Within GGA-PBEsol, the (11-20) surface of trigonal WTi2SiC4 in P3m1, trigonal (4.8-Å-thick slab) is found to have a VBM depth below vacuum of 4.22 eV. A (001) film of NaP (about 10 Å thick, with K for the outermost Na) was studied in vdW-DF, where its VBM depth below vacuum equals 1.34 eV. The (010) surface of orthorhombic KTl2Br3 in Immm, orthorhombic (13.1-Å-thick slab) was studied in GGA-PBEsol, where its VBM depth below vacuum equals 5.33 eV. The (11-20) surface of rhombohedral Ca4N2BrI in R-3m, rhombohedral (7.4-Å-thick slab) was studied in rev-vdW-DF2, where its VBM depth below vacuum equals 3.60 eV. The (001) surface of LiO2 in Pbca (11.0 Å film) was studied in LDA, where its VBM depth below vacuum equals 5.12 eV. The (010) surface of monoclinic Na2Cu2ZrS4 in C2/m, monoclinic (5.5-Å-thick slab) was studied in AM05, where its VBM depth below vacuum equals 3.62 eV. The (010) surface of HgZn2SSe2 in Imm2 (4.0 Å film) was studied in r²SCAN, where its VBM depth below vacuum equals 5.60 eV. The (010) surface of orthorhombic Y3Sc2InN6 in Cmmm, orthorhombic (21.3-Å-thick slab) was studied in HSEsol, where its VBM depth below vacuum equals 3.99 eV. A substitutional Pb impurity at the Sn site in a sheet of HfSnPtSe6 (site fraction 1/4) was studied in HSE, where its VBM depth below vacuum equals 6.28 eV. A 2D sheet of Cu2MoBr6 was studied in HSE, where its VBM depth below vacuum equals 6.68 eV. Within r²SCAN, the (11-20) surface of KAuCl2 in P63/mmc (7.4 Å film) is found to have a VBM depth below vacuum of 5.97 eV. The (11-20) surface of trigonal RbKAg2Te2 in P-3m1, trigonal (7.1-Å-thick slab) was studied in HSE, where its VBM depth below vacuum equals 4.94 eV. Within HSE, the (010) surface of monoclinic MnOF2 in P21/c, monoclinic (9.8-Å-thick slab) is found to have a VBM depth below vacuum of 7.17 eV. The (110) surface of RbK2P in Fm-3m (16.8 Å film) was studied in GGA-PBEsol, where its VBM depth below vacuum equals 2.44 eV. Within sX-LDA, the (010) surface of monoclinic RuPSe in P21/c, monoclinic (11.8-Å-thick slab) is found to have a VBM depth below vacuum of 5.10 eV. Within HSE12+SOC, the (11-20) surface of rhombohedral Mg2Zn3S4Te in R3m, rhombohedral (7.9-Å-thick slab) is found to have a VBM depth below vacuum of 6.24 eV. Within r²SCAN, the (100) surface of Hg2Zn3Se5 in Imm2 (4.1 Å film) is found to have a VBM depth below vacuum of 5.84 eV. Within r²SCAN+SOC, the (100) surface of CsBi2F7 in Cmmm (3.6 Å film) is found to have a VBM depth below vacuum of 6.96 eV. Within HSE06+D3(BJ), a 2D sheet of monoclinic HfZr2S3Se3 in Cm, monoclinic (2L) (remark: doubtful) is found to have a VBM depth below vacuum of 6.31 eV. Within LDA, the (100) surface of tetragonal KLi2F3 in I4/mmm, tetragonal (9.4-Å-thick slab) is found to have a VBM depth below vacuum of 7.35 eV. Within GGA-PBEsol, the (010) surface of Tl2Se3 in C2/c (12.6 Å film) is found to have a VBM depth below vacuum of 4.61 eV. Within r²SCAN, the (11-20) surface of rhombohedral barium stannate in R-3, rhombohedral (5.7-Å-thick slab) is found to have a VBM depth below vacuum of 5.61 eV. When BaSnO3 (Pm-3m) is measured, the ionisation energy is 7.01 eV. The (110) surface of TlCuZrSe3 in Cmcm (3.7 Å film) was studied in HISS+SOC, where its VBM depth below vacuum equals 5.14 eV. The (100) surface of orthorhombic LiSrBi in Pnma, orthorhombic (16.2-Å-thick slab) was studied in MVS, where its VBM depth below vacuum equals 4.06 eV.